Sb₂Te₂Se in Cm | rev-vdW-DF2 | shear modulus (Hill average) 20.94 GPa | Young's modulus (Hill average) 52.13 GPa | highest zone-centre vibration of the computed cell 175.7 cm⁻¹ | energy of mixing from Sb2Te3 and Sb2Se3 in the R-3m structure 8.910 meV/atom | Poisson's ratio (Hill average) 0.245
intermetallic PdAuSn in I4mm | MACE-MPA-0 (machine-learned potential) | shear modulus (Hill average) 19.98 GPa | Young's modulus (Hill average) 56.15 GPa | elastic constant C11 106.7 GPa | elastic constant C12 87.96 GPa | elastic constant C13 88.98 GPa | elastic constant C33 158.5 GPa
intermetallic V₃Cr₄ in R3m | SevenNet-l3i5 (machine-learned potential) | shear modulus (Hill average) 65.96 GPa | Young's modulus (Hill average) 181.2 GPa | elastic constant C11 342.0 GPa | elastic constant C12 195.8 GPa | elastic constant C13 191.2 GPa | elastic constant C33 313.8 GPa
Ba₃RaF₈ (barium radium fluoride) in Pm-3m | HSE06 | shear modulus (Hill average) 24.80 GPa | Young's modulus (Hill average) 64.85 GPa | energy of mixing from RaF2 and BaF2 in the Fm-3m structure 2.451 meV/atom | Poisson's ratio (Hill average) 0.307 | longitudinal speed of sound in a polycrystal 4.080 km/s | transverse speed of sound in a polycrystal 2.151 km/s